Computed values

r2SCAN gives L10 PtZn (remark: metallic, and in good metals electrons carry most of the heat) an electronic thermal conductivity κ_e at 300 K estimated using the Wiedemann-Franz law of 230 W m-1 K-1, a B/G of 2.76, a longitudinal wave velocity of 4.39 km s⁻¹, a transverse sound velocity of 2.17 km s⁻¹, an average sound speed v_avg of 2.43 km s⁻¹, a T_D of 300 K and a glass limit of κ_lat of 0.83 W m-1 K-1.

r²SCAN+rVV10 gives monoclinic niobium(IV) telluride (remark: metallic, and in good metals electrons carry most of the heat) a PBEsol+SOC carrier thermal conductivity LσT at 300 K of 7.5 W m-1 K-1, a B/G of 1.58, a longitudinal wave velocity of 3.24 km s⁻¹, a transverse sound velocity of 1.90 km s⁻¹, an average sound speed v_avg of 2.11 km s⁻¹, a T_D of 210 K and a glass limit of κ_lat of 0.44 W m-1 K-1.